Calculated properties

When a surface Mo atom (bonded to 10 Mo, and to B of the adsorbate; level with the adsorbate-free surface's top heavy atom) beside the adsorbed product of the step BCl3 → BCl2* + Cl* on bare (110)-oriented molybdenum surface (adsorbed at a surface density of 0.89 × 10¹⁴ per cm²) is calculated with RPBE ΔSCF on r²SCAN+rVV10 geometries (remark: its lab check passed, but had no case like this; the product may have lower forms), the Mo 3d5/2 BE (vs. EF, one-point calibration to experiment) is 227.53 eV and the EB(Mo 3d5/2) − EB(substrate Mo 3d5/2) is -0.37 eV.